DFT results

[SiO2(C2H3O2)(OH)]2- (solvent: water), tetrahedral, singlet, ligand bound by 1 carboxyl O; ligand, in any protonation state: acetate
functional: B3LYP-D4/C-PCM with no outer waters
highest harmonic vibrational frequency: 3814 cm^-1

[MoO2F3(OH)]3- in aqueous media, spin doublet, distorted octahedral coordination
functional: B3LYP-D4/C-PCM with no outer waters
highest harmonic vibrational frequency: 3782 cm^-1

aqueous C10H13N2O8³⁻, singlet, protonated at amine N; ligand, in any protonation state: ethylenediaminetetraacetate
functional: B3LYP-D4/C-PCM with no outer waters
highest harmonic vibrational frequency: 3289 cm^-1

[Pb(C4H4O6)(H2O)]⁰(aq), distorted seesaw, singlet, ligand bound by 1 alcohol OH and 2 carboxyl O, protonated at alcohol O and coordinated alcohol O; ligand, in any protonation state: L-tartrate
functional: B3LYP-D4/C-PCM with no outer waters
highest harmonic vibrational frequency: 3824 cm^-1